formula  symmetry  system  method  result
monoclinic Sc4PTe4  C2/m  -  DFT (PBEsol)  ΔHf -1.33 eV per atom
MnAu2Ga  Fm-3m  +1.2% uniaxial strain along [110]  DFT (r2SCAN)  minimum optical phonon frequency ω_min at the Γ point (imaginary modes negative) 71.74 cm-1
rhombohedral BaTiO3  R3m  (10-10)-plane biaxial strain: +3%  mBEEF  strain-induced change in total energy 11.36 meV/atom; half-trace of the in-plane stress tensor (compression negative) 3.742 GPa
orthorhombic CsPbBr3  -  -  hybrid DFT (HSE06)  calculated band-gap energy 3.75 eV